formula, space group, theory, result
Sb2Se, Cmm2, r²SCAN+rVV10, mean Bader basin volume V_Bader of Sb 27.5 Å3; mean Bader basin volume V_Bader of Se 29.7 Å3
Cl8K2Mg3, C2/m, r²SCAN+rVV10 shifted to the HSE06 gap, photon energy at which the direct absorption coefficient reaches 1 μm⁻¹ 6.60 eV; calculated absorption onset relative to the band gap 0.13 eV; photon energy at which the direct absorption coefficient reaches 10 μm⁻¹ 7.59 eV; direct-transition absorption coefficient α(589 nm) 0.00 per μm; photovoltaic efficiency limit of a 0.5 μm film from direct optical transitions 0.0 %
B2F8Hg3, R-3m, r²SCAN+rVV10, D(EF) with spin-orbit interaction 0.11 per eV per atom
F2FeO2, P-1, r²SCAN+U+rVV10, atomic volume 13.5 A^3/atom